DFT results

[r²SCAN] V2CoNi9 (P4/mmm): states at the Fermi level = 0.41 per eV per atom
[r²SCAN] tetragonal AlAg₂Ca₃ (P4/mmm): field gradient Vzz (Al) = -1.95 ×10²¹ V/m², field gradient's asymmetry (Al) = 0.00, quadrupole coupling size (Al) = 6.92 MHz, highest NQR line (Al) = 2.08 MHz
[r²SCAN] Hf2RhAs (P21/m): states at the Fermi level = 0.59 per eV per atom
[r²SCAN] Zr6CuP2 (P-62m): interband ε2 (0.5 eV) = 49, interband ε2 (0.75 eV) = 26, interband ε2 (1 eV) = 30, interband ε2 (1.25 eV) = 33, interband ε2 (1.5 eV) = 26, interband ε2 (2 eV) = 23